Computed values

Task: estimate the PW91 result for the rhombohedral PtZnGa2Al2 (010) surface [R3m] (4.2 Å film) (remark: doubtful: it includes the strain energy of another functional's geometry).
Answer: specific surface energy 0.91 J m⁻²

Task: estimate the WC result for the (11-20) surface of ZrWC2 [P-6m2] (7.6 Å film) (remark: doubtful: it includes the strain energy of another functional's geometry).
Answer: specific surface energy 2.82 J m⁻²

Q: What does GGA-PBEsol give for the hexagonal AlV (11-20) surface [P-6m2] (6.8 Å film)?
A: The specific surface energy is 2.15 J m⁻².

Task: estimate the GGA-PBEsol result for the L12 Fe3Pt (111) surface (8.5 Å film).
Answer: specific surface energy 2.25 J m⁻²

Task: estimate the PET-OMat-S (machine-learned potential) result for the rocksalt PbTe (001) surface [Fm-3m] (19.7 Å film).
Answer: specific surface energy 0.11 J m⁻²

Task: estimate the LDA result for the tetragonal ZnIn2 (101) surface [I4/mcm] (4.3 Å film) (remark: doubtful: it includes the strain energy of another functional's geometry).
Answer: specific surface energy 0.77 J m⁻²

Task: estimate the PET-MAD-S 1.6 (machine-learned potential) result for the (101) surface of epsilon-TiH2 [I4/mmm] (10.2 Å film).
Answer: specific surface energy 1.12 J m⁻²

Q: What does GGA-PBEsol give for the orthorhombic AgCuIn4 (110) surface [Cmme] (7.0 Å film)?
A: The specific surface energy is 0.67 J m⁻².

Task: estimate the PET-MAD-S 1.6 (machine-learned potential) result for the orthorhombic ordered Sc0.5Ga0.5N (010) surface [Pmc21] (5.9 Å film).
Answer: specific surface energy 1.79 J m⁻²

Task: estimate the PET-MAD-S 1.6 (machine-learned potential) result for the rhombohedral ordered GaAs0.5Sb0.5 (11-20) surface [R3m] (4.2 Å film).
Answer: specific surface energy 0.48 J m⁻²

Task: estimate the r²SCAN+SOC result for the (001) surface of PtSn4 [Ccce] (12.8 Å film) (remark: doubtful: it includes the strain energy of another functional's geometry).
Answer: specific surface energy 0.64 J m⁻²

Task: estimate the MACE-MPA-0 (machine-learned potential) result for the hexagonal Mg3SeTe2 (10-10) surface [P63mc] (3.9 Å film).
Answer: specific surface energy 0.26 J m⁻²

Task: estimate the PET-MAD-S 1.6 (machine-learned potential) result for the (010) surface of MgAgN [Pnma] (5.4 Å film).
Answer: specific surface energy 1.17 J m⁻²

Task: estimate the PET-OMat-S (machine-learned potential) result for the orthorhombic CrFeTe2 (010) surface [Imm2] (5.7 Å film).
Answer: specific surface energy 0.73 J m⁻²

Experiment gives K (bcc, Im-3m) a mean surface energy of 0.149 J/m².
Task: estimate the PET-OMAD-S (machine-learned potential) result for the hcp K (0001) surface [P63/mmc] (3.9 Å film).
Answer: specific surface energy 0.09 J m⁻²

Q: What does PBE+D3(BJ) give for the tetragonal MgZn2S2Se (100) surface [I-4m2] (8.0 Å film) (remark: doubtful: it includes the strain energy of another functional's geometry)?
A: The specific surface energy is 0.71 J m⁻².

Task: estimate the r²SCAN result for the rhombohedral CdSnAs2 (11-20) surface [R-3m] (4.0 Å film).
Answer: specific surface energy 0.28 J m⁻²

Experiment gives Mo (Im-3m) a mean surface energy of 2.6 J/m².
Task: estimate the spline MEAM (force field) result for the (001) surface of Mo [Im-3m] (11.1 Å film).
Answer: specific surface energy 2.88 J m⁻²

Task: estimate the LDA result for the (110) surface of CoNiSi2 [Pmm2] (6.5 Å film) (remark: doubtful: it includes the strain energy of another functional's geometry).
Answer: specific surface energy 1.77 J m⁻²

Q: What does MACE-MPA-0+D3(BJ) (machine-learned potential) give for the (001) surface of CsGaS2-mC16 [C2/c] (11.1 Å film)?
A: The specific surface energy is 0.53 J m⁻².

Task: estimate the GGA-PBE result for the tetragonal YTiGe (100) surface [P4/nmm] (10.0 Å film) (remark: doubtful: it includes the strain energy of another functional's geometry).
Answer: specific surface energy 1.55 J m⁻²

Q: What does EAM (force field) give for the orthorhombic NiFe (001) surface [Pmma] (17.2 Å film) (remark: doubtful)?
A: The specific surface energy is 1.65 J m⁻².

Q: What does r²SCAN give for the monoclinic RuCoGeSi (100) surface [P21] (4.6 Å film) (remark: doubtful: it includes the strain energy of another functional's geometry)?
A: The specific surface energy is 2.11 J m⁻².

Task: estimate the CHGNet 0.3.0 (machine-learned potential) result for the (010) surface of RuTiO4 [Cmmm] (13.3 Å film).
Answer: specific surface energy 0.39 J m⁻²